DFT results

At the r2SCAN level, an O atom (bonded to 3 Ga; 2.80 Å from the defect) at an O vacancy holding one H (charge +1; as H on metal; the missing O was bonded to 3 Ga; nearest metals Ga at 1.7 Å, Ga at 1.9 Å, Ga at 2.1 Å, Ga at 3.3 Å and Ga at 3.4 Å) in amorphous Ga2O3 (remark: not checked against measurements; a learned potential made the glass; without the cell's charged background, about 0.2 eV higher per unit of positive charge; with the core hole its sign may differ) shows an initial-state O 1s binding-energy shift (relative to its element's mean in the defect-free film) of 0.50 eV and an initial-state O 1s binding-energy shift (relative to the same atom without the defect) of 0.42 eV.